First-principles data

r2SCAN shifted to the HSE06 gap gives Cu3(TeO3)Cl3 (P-1) a 589 nm refractive index for polarization 24° off the c-axis of 3.20, a n(589 nm) at 29° from the a axis of 2.11 and a n(589 nm) at 19° from the b axis of 2.63.